* Mg5 Tc2 (I4/mmm): DFT-r2SCAN density 3.95 g/cm³, energy above competing phases 30 meV/atom, cohesive energy 3.00 eV/atom, states at Fermi level 0.38 per eV per atom
* Al2 Ge1 Mg1 N4 (Pmn21): r2SCAN+rVV10 density 3.91 g/cm³, energy above competing phases 5 meV/atom, cohesive energy 5.30 eV/atom
* Co4 Mn1 Si2 V1 (R-3m): DFT-r2SCAN density 7.46 g/cm³, energy above competing phases 8 meV/atom, cohesive energy 5.01 eV/atom, states at Fermi level 0.43 per eV per atom
* Mg3 Pt3 Zn2 (Immm): DFT-r2SCAN density 10.78 g/cm³, energy above competing phases 18 meV/atom, cohesive energy 3.86 eV/atom, states at Fermi level 0.25 per eV per atom
* As1 Bi2 Se2 (C2/m): r2SCAN+rVV10 density 7.78 g/cm³, energy above competing phases 17 meV/atom, cohesive energy 3.00 eV/atom
* fcc Na: DFT-r2SCAN density 1.01 g/cm³, cohesive energy 1.08 eV/atom, states at Fermi level 0.449 per eV per atom [measured: Na (Im-3m): density = 0.968 g/cm³ (near STP), cohesive energy = 1.13 eV per atom (0 K)]
* Ba15 Ca1 F24 O4 (Cm): PBE0 density 4.69 g/cm³, energy above competing phases 37 meV/atom
* Ba2 Ca4 Co6 I3 (P-6m2): DFT-r2SCAN density 4.98 g/cm³, energy above competing phases 156 meV/atom, cohesive energy 3.44 eV/atom, states at Fermi level 0.36 per eV per atom
* Ni4 Si1 Zn3 (Im-3m): DFT-r2SCAN density 8.39 g/cm³, energy above competing phases 38 meV/atom, cohesive energy 3.77 eV/atom, states at Fermi level 0.54 per eV per atom
* Cu3 S4 Ti1 (P-43m): DFT-r2SCAN density 3.77 g/cm³, energy above competing phases 20 meV/atom, cohesive energy 4.27 eV/atom, states at Fermi level 0.88 per eV per atom
* Ho4 Si1 Te3 (Cmmm): r2SCAN+rVV10 density 8.12 g/cm³, energy above competing phases 6 meV/atom, states at Fermi level 0.37 per eV per atom
* Ba2 S3 (I41md): vdW-DF-cx density 4.45 g/cm³, energy above competing phases 32 meV/atom [measured: density = 4.13 g/cm³ (single crystal, X-ray density, X-ray diffraction)]
* Mn1 Ni8 Y3 (R3m): DFT-r2SCAN density 7.63 g/cm³, energy above competing phases 14 meV/atom, cohesive energy 4.74 eV/atom, states at Fermi level 0.57 per eV per atom
* Al1 Ba2 Se4 (P21/c): r2SCAN+rVV10 density 4.83 g/cm³, energy above competing phases -7 meV/atom, cohesive energy 4.53 eV/atom
* P1 Sb1 Th2 (R-3m): DFT-r2SCAN density 8.93 g/cm³, energy above competing phases -10 meV/atom, cohesive energy 5.88 eV/atom, states at Fermi level 0.36 per eV per atom
* Br3 Nb1 Se1 (P2/c): r2SCAN+rVV10 density 4.83 g/cm³, energy above competing phases -2 meV/atom, cohesive energy 3.77 eV/atom
* Al4 Cu8 In4 P1 Te15 (P1): HSEsol density 5.71 g/cm³, energy above competing phases 36 meV/atom
* tetradymite-type Sb2Te2Se: r2SCAN+D4 density 6.13 g/cm³, energy above competing phases -12 meV/atom
* Ta4GaB (Cmcm): DFT-r2SCAN density 14.72 g/cm³, energy above competing phases 153 meV/atom, cohesive energy 7.15 eV/atom, states at Fermi level 0.51 per eV per atom
* hydrohalite (NaCl·2H2O): r2SCAN+rVV10 density 1.72 g/cm³, energy above competing phases 6 meV/atom, cohesive energy 3.52 eV/atom [measured: density = 1.63 g/cm³ (hydrohalite, specific gravity)]
* WRuP (Pnma): DFT-r2SCAN density 13.02 g/cm³, energy above competing phases 58 meV/atom, cohesive energy 6.25 eV/atom, states at Fermi level 0.70 per eV per atom
* Al1 N2 Y3 (P63/mmc): DFT-r2SCAN density 4.84 g/cm³, energy above competing phases 121 meV/atom, cohesive energy 5.61 eV/atom, states at Fermi level 0.34 per eV per atom
* cubic SrNbO3: DFT-r2SCAN density 5.76 g/cm³, energy above competing phases 4 meV/atom, cohesive energy 6.44 eV/atom, states at Fermi level 0.24 per eV per atom
* Ca2Pt4AlSi3 (P-4m2): DFT-r2SCAN density 9.18 g/cm³, energy above competing phases -5 meV/atom, cohesive energy 5.50 eV/atom, states at Fermi level 0.51 per eV per atom